{"compound": "CoSi", "space_group": "P2₁3, #198", "system": "B20 structure, shear strain on (001) in the [010] direction, with all other stresses relaxed", "method": "r2SCAN", "shear modulus (at small strain) [GPa]": 136}
{"compound": "W5Si3", "space_group": "I4/mcm", "system": "W5Si3-type structure, in shear on (110) along [1-11], other stresses relaxed", "method": "r2SCAN", "shear modulus (at small strain) [GPa]": 144}
{"compound": "CdSe", "space_group": "P6₃mc, #186", "system": "wurtzite, (0001)[1-100] shear, all other stress components relaxed", "method": "r2SCAN", "shear modulus (at small strain) [GPa]": 12.9}
{"compound": "TiSi₂", "space_group": "Cmcm, #63", "system": "C49-type, a < c < b, sheared along [100] on (001), with the other five stress components relaxed", "method": "r2SCAN", "shear modulus (at small strain) [GPa]": 142}